Calculated properties

Q: What does DFT (r2SCAN) give for LiMn2N3 (Cmc21, #36)?
A: The atomic volume is 10.8 Å³ per atom.